Simulation summary

Task: estimate the DFT-PBEsol result for In₂Hf₂O₇ (C2/m).
Answer: electron effective mass m* 0.46 mₑ

Q: What does SG4 give for Rb₂BaSiSe₄ (I-42m) (remark: doubtful)?
A: The direction-averaged hole mass mh (harmonic mean) is 1.381 mₑ.

Task: estimate the PET-OMat-S+D3(BJ) (machine-learned potential) result for C₄H₅BrN₂O (P-1) (at 3 GPa) (remark: without LO-TO splitting).
Answer: top zone-centre optical mode 3538 cm-1

Task: estimate the DFT (r2SCAN) result for CdZrF6 (P-31c) (-1.5% biaxial strain in the (0001) plane).
Answer: calculated energy band gap 6.6 eV

Task: estimate the DFT (r2SCAN) result for Mg₃Pd₄Ga₂ (P-3m1).
Answer: ρ 7.635 g/cm^3, ⟨dNN⟩ 2.667 Å, unit-cell parameter a 4.376 Å, length of lattice vector c 8.368 Å and Ga-site bond length averaged over the 14 nearest neighbours 2.883 Å

Q: What does DFT-PBEsol give for Mg₄Pt₂PdZn (R-3m)?
A: The lowest Γ-point phonon frequency excluding acoustic modes (imaginary reported as negative) is 65.31 cm-1.

Task: estimate the DFT (r2SCAN) result for Co₄Ni₃Ga (I4/mmm).
Answer: magnetic moment per atom 1.1 μB/atom

Q: What does DFT (r2SCAN) give for Hg5Se4Te (P3m1) (-1.5% uniaxial strain along [0001], other dimensions held)?
A: The strain energy is 1.776 meV atom⁻¹ and the uniaxial stress (tension positive) is -1.200 GPa.

Task: estimate the DFT (r2SCAN) result for Rh₇Sn₃ (C2/m) (at 9 GPa).
Answer: unit-cell parameter a 14.09 Å, lattice constant b 3.996 Å, length of lattice vector c 5.501 Å, ρ 11.98 g/cm^3, ⟨dNN⟩ 2.671 Å and d_min(Rh–first shell) 2.608 Å

Q: What does DFT (r2SCAN) give for Pd₂AgCu₂In (P-6m2)?
A: The V/N is 15 Å^3/atom.

Q: What does r2SCAN+D3(BJ) give for ScHOSe (Cmc2₁)?
A: The direction-averaged hole mass mh (harmonic mean) is 0.751 mₑ.

Q: What does DFT (r2SCAN) give for orthorhombic bismuth(III) selenide (+0.75% biaxial strain in the (001) plane)?
A: The d_max from Se to its first coordination shell is 3.215 Å and the out-of-plane strain ε⊥ for the (001) orientation is -0.524 %.

Task: estimate the hybrid DFT (HSE06) result for KIrSe₂ (R-3m).
Answer: single-crystal elastic constant C33 72.45 GPa, single-crystal elastic constant C44 28.50 GPa, Poisson's ratio (Hill) 0.262, polycrystalline longitudinal elastic wave velocity vl 3.969 km/s, S-wave velocity of the polycrystalline material 2.255 km/s and Debye characteristic temperature from elastic data 262.9 K

Task: estimate the DFT-PBEsol result for NiZnAs (P4/nmm).
Answer: V/N 14 Å^3/atom

Task: estimate the vdW-DF-cx result for Cu₂CoHfSe₄ (I-42m).
Answer: density of electronic states g(E) within roughly 0.2 eV on either side of the Fermi level 0.346 states/eV per atom, DOS spin polarization near EF -96.19 % and largest atomic spin magnetic moment 2.102 μ_B

Task: estimate the DFT (r2SCAN) result for BaNi4O7 (P63/m).
Answer: V/N 12 Å^3/atom

Task: estimate the MGGAC result for potassium pentaselenide (C2/m) (at 1 GPa).
Answer: calculated Eg^dir 1.921 eV

Task: estimate the DFT (r2SCAN) result for SnNi5 (P-62m).
Answer: density of electronic states g(E) within roughly 0.2 eV on either side of the Fermi level 1.170 states/eV per atom, DOS spin polarization near EF -55.66 % and largest atomic spin magnetic moment 0.495 μ_B

Q: What does DFT (r2SCAN) give for CoNi₅ (P-62m) (+2% biaxial strain in the (0001) plane, other dimensions held)?
A: The magnetic moment per atom is 0.9 μB/atom.

Q: What does DFT (r2SCAN) give for manganese(III) fluoride (C2/c) (spins parallel)?
A: The density of electronic states g(E) within roughly 0.4 eV on either side of the Fermi level is 0.151 states/eV per atom, the DOS spin polarization near EF is 100 % and the largest atomic spin magnetic moment is 3.813 μ_B.
When MnF3 (monoclinic, C2/c) is measured, the ordered moment is 4 μB (for Mn, neutron diffraction).

Task: estimate the MACE-MPA-0 (machine-learned potential) result for Co4Ni3Pd (P2/m).
Answer: ΔEf 0.1 eV atom⁻¹

Q: What does DFT (LDA) give for V2RhCo (P4/mmm) (on the lattice of V2RhPt)?
A: The density of electronic states g(E) within roughly 0.2 eV on either side of the Fermi level is 1.323 states/eV per atom and the avg. Fermi velocity vF is 3.063 10⁵ m/s.

Task: estimate the Stillinger-Weber (force field) result for wurtzite cadmium selenide (-1.2% uniaxial strain along [1-100]).
Answer: strain energy 1.032 meV atom⁻¹ and uniaxial stress (tension positive) -1.043 GPa

Task: estimate the hybrid DFT (HSE06) result for magnesium orthotitanate (I4/mmm).
Answer: ρ 3.468 g/cm^3, ⟨dNN⟩ 1.893 Å, unit-cell parameter a 3.790 Å, length of lattice vector c 10.70 Å and average Mg-site bond length (first coordination sphere) 1.891 Å
In the lab, Mg2TiO4 (Fd-3m) shows a density of 3.53 g/cm³ (298 K).

Task: estimate the DFT (r2SCAN) result for TaGe2 (Pnma).
Answer: power reflection coefficient at 589 nm 40.41 %, n at 589 nm 3.862, n at 193 nm 1.767 and extinction coefficient κ (λ = 193 nm) 3.338

Task: estimate the DFT-PBEsol result for ordered Cd₀.₅Zn₀.₅ (Pm-3m) (remark: doubtful).
Answer: avg. Fermi velocity vF 13.17 10⁵ m/s

Task: estimate the DFT (r2SCAN) result for ordered Zr₀.₇₅Ti₀.₂₅S₂ (Cmmm).
Answer: ΔEf -1.6 eV atom⁻¹

Task: estimate the SevenNet-0 (machine-learned potential) result for ZrPt₂ (Immm).
Answer: Hill-averaged shear modulus GH 27.08 GPa, E_VRH 77.10 GPa and Poisson's ratio (Hill) 0.423

Task: estimate the r2SCAN+rVV10 result for CrNb₄ (C2/m).
Answer: calculated energy band gap 0.0 eV

Task: estimate the DFT (r2SCAN) result for VCoSi (F-43m).
Answer: ρ 5.880 g/cm^3, ⟨dNN⟩ 2.330 Å, unit-cell parameter a 5.381 Å and V-site bond length averaged over the 4 nearest neighbours 2.330 Å

Task: estimate the DFT (r2SCAN) result for Pb₃HgS₂Se₂ (R3m).
Answer: calculated Eg^dir 0.841 eV

Q: What does DFT-PBEsol give for VWAs₂ (Pmc2₁)?
A: The lowest Γ-point phonon frequency excluding acoustic modes (imaginary reported as negative) is 109.5 cm-1.